Calculations on ordered Ge-for-Mo substitution (1 per 16 Mo sites) in Mo in Im-3m (neutral Mo15Ge supercell, space group Pm-3m, uniaxial tension along [100], transverse stresses relaxed) with r2SCAN meta-GGA yield a distance between the Mo-Mo neighbours that the load stretches most (at 0% tensile strain) of 3.169 Å, a distance between the Mo-Mo neighbours that the load stretches most (at 1% tensile strain) of 3.203 Å, a distance between the Mo-Mo neighbours that the load stretches most (at 2.5% tensile strain) of 3.254 Å, a distance between the Mo-Mo neighbours that the load stretches most (at 5% tensile strain) of 3.339 Å, a distance between the Mo-Mo neighbours that the load stretches most (at 7.5% tensile strain) of 3.425 Å and a distance between the Mo-Mo neighbours that the load stretches most (at 10% tensile strain) of 3.509 Å.